BaPr$_{2}$ZnO$_{5}$ (space group I4/mcm) by hybrid DFT (HSE06) (remark: 4f levels left out) -> calculated minimum direct band gap 4.72 eV
CdIn2F4 (space group I4/mmm) by r2SCAN+rVV10 -> calculated minimum direct band gap 2.84 eV
Mg$_{2}$InTaO$_{6}$ (space group R3) by hybrid DFT (HSE06) -> calculated minimum direct band gap 5.69 eV, density 6.54 g/cc, decomposition energy (negative if stable) 20 meV per atom
InN (space group F-43m) by r2SCANh -> calculated minimum direct band gap 0.41 eV, density 6.92 g/cc, decomposition energy (negative if stable) 15 meV per atom [experimental value: band gap = 0.61 eV (zincblende, direct), density = 6.97 g/cm³ (cubic, X-ray)]
LiSbF6 (space group R-3) by hybrid DFT (HSE06) -> calculated minimum direct band gap 7.80 eV, calculated band-gap energy (incl. SOC) 7.76 eV
Cd2TeSe (space group P-4m2) by hybrid DFT (HSE06) -> calculated minimum direct band gap 1.36 eV, calculated band-gap energy (incl. SOC) 1.11 eV
Mg$_{2}$BN$_{2}$Br (space group C2/c) by hybrid DFT (HSE06) -> calculated minimum direct band gap 5.10 eV, density 3.00 g/cc, decomposition energy (negative if stable) 31 meV per atom [experimental value: Mg2BN2Br (monoclinic): density = 3.004 g/cm³ (powder, X-ray density)]
PbBi$_{2}$Se$_{4}$ (space group R-3m) by r2SCAN+rVV10 -> calculated minimum direct band gap 0.70 eV [experimental value: band gap = 0.32 eV]